PBEsol gives the (010) surface plane of CaMg₂Rh (Pnma, no. 62) (slab thickness = 11.7 Å) a surface energy σ of 0.90 J m⁻².

WC gives the (001) surface plane of ScNbGe (I4/mmm, no. 139) (slab thickness = 22.2 Å) (remark: doubtful: it includes the strain energy of another functional's geometry) a surface energy σ of 1.08 J m⁻².

PBEsol gives the (100) surface plane of SrS₃ (strontium trisulfide) (Aea2, no. 41) (slab thickness = 10.1 Å) a surface energy σ of 0.32 J m⁻².

SCAN+rVV10 gives the (10-10) surface plane of La₃CoAl₃Si₂ (P-62m, no. 189) (slab thickness = 18.4 Å) (remark: doubtful: it includes the strain energy of another functional's geometry) a surface energy σ of 1.19 J m⁻².

LDA predicts that the (10-10) surface plane of MgAu₂AgAl₂ (P-3m1, no. 164) (slab thickness = 11.6 Å) (remark: doubtful: it includes the strain energy of another functional's geometry) has a surface energy σ of 1.42 J m⁻².

PET-OMAD-S (machine-learned potential) gives the (110) surface plane of CdSiN₂ (I-42d, no. 122) (slab thickness = 6.7 Å) a surface energy σ of 1.89 J m⁻².

r2SCAN+rVV10 predicts that the (0001) surface plane of Sc₄Pd₂Ag (R-3m, no. 166) (slab thickness = 7.4 Å) has a surface energy σ of 1.20 J m⁻².

PBEsol gives the (110) surface plane of Zr₆C₂N (P4₂/mnm, no. 136) (slab thickness = 7.7 Å) a surface energy σ of 2.22 J m⁻².

vdW-DF3-opt1 gives the (010) surface of LaY2Ni4Zn2 (C2/m) (8.2 Å film) (remark: doubtful: it includes the strain energy of another functional's geometry) a surface energy σ of 1.56 J m⁻².

HSE06 gives the (110) surface plane of Nb₄Ru₅Co (C2/m, no. 12) (slab thickness = 11.9 Å) (remark: doubtful: it includes the strain energy of another functional's geometry) a surface energy σ of 3.02 J m⁻².

r2SCAN+SOC gives the (110) surface of TaNb4Mo5 (P4/mmm) (4.5 Å film) (remark: doubtful: it includes the strain energy of another functional's geometry) a surface energy σ of 2.80 J m⁻².

GAM gives the (110) surface plane of Nb₁₀C₇ (C2/m, no. 12) (slab thickness = 9.7 Å) (remark: doubtful: it includes the strain energy of another functional's geometry) a surface energy σ of 3.51 J m⁻².